When a neutral Ta vacancy in ZrTa2Si6 in C222 (36-atom cell, from the pure elements) is calculated with PET-OMat-S (machine-learned potential), the formation enthalpy is 4.00 eV.
We ran r2SCAN+rVV10 on a neutral Sn vacancy in KAu4Sn2 in I4/mcm (28-atom cell, from the pure elements) (remark: doubtful: it includes the strain energy of another functional's geometry) and found that its formation enthalpy is 1.57 eV.
When a neutral O interstitial in InGaPSb in P3m1 (36-atom cell, from the pure elements) is calculated with PBEsol (remark: doubtful: it includes the strain energy of another functional's geometry), the formation enthalpy is -2.40 eV.
When a neutral antimony vacancy in Ba2BiSb2 in C2/m, No. 12 (25-atom simulation cell, with respect to the elemental phases) is calculated with PET-OMat-S (machine-learned potential), the formation enthalpy is 0.96 eV.
We ran MACE-MPA-0 (machine-learned potential) on a neutral arsenic vacancy (4-fold site) in RbZn4As3 in P4/mmm, No. 123 (32-atom simulation cell, with respect to the elemental phases) and found that its formation enthalpy is 1.46 eV.
When a neutral N vacancy (site 8 of 8) in Sn2GeSi3N8 in Pm (28-atom cell, from the pure elements) is calculated with PBE+D3(BJ) (remark: doubtful: it includes the strain energy of another functional's geometry), the formation enthalpy is 4.87 eV.
We ran rev-vdW-DF2 on a neutral nitrogen vacancy (site 2 of 3) in TaNb4N5 in P-6m2, No. 187 (40-atom simulation cell, with respect to the elemental phases) (remark: doubtful: it includes the strain energy of another functional's geometry) and found that its formation enthalpy is 4.83 eV.
When neutral selenium on the sulfur site (site 2 of 3) in Zr2S3Se in P3m1, No. 156 (24-atom simulation cell, with respect to the elemental phases) is calculated with PBE+D3(BJ), the formation enthalpy is 0.36 eV.
When neutral selenium on the tungsten site in WMoSSe3 in P3m1, No. 156 (24-atom simulation cell, with respect to the elemental phases) is calculated with rVV10 (remark: doubtful: it includes the strain energy of another functional's geometry), the formation enthalpy is 5.45 eV.
We ran PET-OMat-S (machine-learned potential) on neutral magnesium on the zinc site in MgCdZnO3 in Cm, No. 8 (+1% biaxial (11-20) strain, 24-atom supercell, elemental reference states) and found that its formation enthalpy is -2.78 eV.
When a neutral palladium vacancy (next to 12 Pd) in PtPd4 in R-3m, No. 166 (in the palladium-rich limit, using a cell of 35 atoms) is calculated with PET-MAD-S 1.6 (machine-learned potential), the formation enthalpy is 1.52 eV.
We ran MACE-MPA-0 (machine-learned potential) on a neutral antimony vacancy (site 1 of 2) in HgGeSb2Te5 in P3m1, No. 156 (36-atom simulation cell, with respect to the elemental phases) (remark: doubtful: it includes the strain energy of another functional's geometry) and found that its formation enthalpy is 1.06 eV.
When neutral sulfur on the silicon site in tetragonal silicon(IV) sulfide in I-42d, No. 122 (in the silicon-rich limit, using a cell of 24 atoms) is calculated with PW91, the formation enthalpy is 5.15 eV.
When a neutral Mg vacancy in cubic perovskite RbMgF3 in Pm-3m (35-atom cell, from the pure elements) is calculated with SevenNet-l3i5 (machine-learned potential), the formation enthalpy is 11.14 eV.
We ran PBEsol on a neutral oxygen vacancy in CuBiOTe in P4/nmm, No. 129 (32-atom simulation cell, with respect to the elemental phases) and found that its formation enthalpy is 3.12 eV.
We ran PBEsol on a neutral germanium self-interstitial in Si4C3Ge in Amm2, No. 38 (48-atom simulation cell, with respect to the elemental phases) and found that its formation enthalpy is 4.16 eV.
We ran PBEsol on neutral arsenic on the nickel site in RhNiAs in P4/nmm, No. 129 (24-atom simulation cell, with respect to the elemental phases) and found that its formation enthalpy is 3.68 eV.
We ran rev-vdW-DF2 on a neutral scandium vacancy in ScGe2SbTe5 in P3m1, No. 156 (36-atom simulation cell, with respect to the elemental phases) and found that its formation enthalpy is 4.28 eV.
When a neutral tin vacancy (site 1 of 3) in Sn3Ge3N8 in Pm, No. 6 (28-atom simulation cell, with respect to the elemental phases) is calculated with PET-OMat-S+D3(BJ) (machine-learned potential), the formation enthalpy is 8.04 eV.
When a neutral silicon vacancy (site 1 of 3) in silicon dioxide (SiO2) in C2, No. 5 (in the silicon-rich limit, using a cell of 24 atoms) is calculated with PBE (remark: doubtful: it includes the strain energy of another functional's geometry), the formation enthalpy is 14.98 eV.
We ran LDA on a neutral nitrogen self-interstitial in AlBN2 in Pm, No. 6 (32-atom simulation cell, with respect to the elemental phases) (remark: doubtful: it includes the strain energy of another functional's geometry) and found that its formation enthalpy is 1.51 eV.
We ran PBEsol on neutral lithium at an interstitial site in SC16 gallium(III) arsenide (in the arsenic-rich limit, using a cell of 32 atoms) and found that its formation enthalpy is 0.54 eV.
We ran PBE on neutral germanium on the silicon site in SnSiGe2 in R3m, No. 160 (28-atom simulation cell, with respect to the elemental phases) and found that its formation enthalpy is -0.17 eV.
We ran PBE on a neutral tin vacancy in SnGe3 in P6_3mc, No. 186 (in the tin-rich limit, using a cell of 32 atoms) (remark: doubtful: it includes the strain energy of another functional's geometry) and found that its formation enthalpy is 1.28 eV.
When a neutral tin self-interstitial in Sn2SeTe in R-3m, No. 166 (28-atom simulation cell, with respect to the elemental phases) is calculated with PBEsol, the formation enthalpy is 2.38 eV.
We ran PBE on a neutral strontium vacancy in SrSnP in P4/nmm, No. 129 (24-atom simulation cell, with respect to the elemental phases) (remark: doubtful: it includes the strain energy of another functional's geometry) and found that its formation enthalpy is 4.04 eV.
We ran RPBE on a neutral Te vacancy (next to 2 Li and 4 Sc) in NaLiSc2Te4 in P4/mmm (32-atom cell, from the pure elements) (remark: doubtful: it includes the strain energy of another functional's geometry) and found that its formation enthalpy is 2.39 eV.
When neutral tantalum on the aluminum site (site 2 of 6) in TiTa2NbAl12 in Pmmm, No. 47 (32-atom simulation cell, with respect to the elemental phases) is calculated with SCAN (remark: doubtful: it includes the strain energy of another functional's geometry), the formation enthalpy is 0.82 eV.
We ran PBEsol on a neutral N vacancy (next to 3 Ge) in Ge3Si3N8 in R3 (28-atom cell, from the pure elements) (remark: doubtful) and found that its formation enthalpy is 2.67 eV.
We ran PBE on neutral oxygen at an interstitial site in hafnium mononitride (HfN) in P6_3/mmc, No. 194 (biaxially strained by -3% in the (0001) plane, supercell of 36 atoms, hafnium-rich) (remark: doubtful) and found that its formation enthalpy is 0.49 eV.
We ran PBE on a neutral scandium vacancy (site 4 of 4) in Sc7InN8 in C2/m, No. 12 (32-atom simulation cell, with respect to the elemental phases) and found that its formation enthalpy is 9.23 eV.
When a neutral O vacancy (site 4 of 8) in LiGaMo2O8 in P-1 (24-atom cell, from the pure elements) is calculated with optB86b-vdW (remark: doubtful: it includes the strain energy of another functional's geometry), the formation enthalpy is 4.53 eV.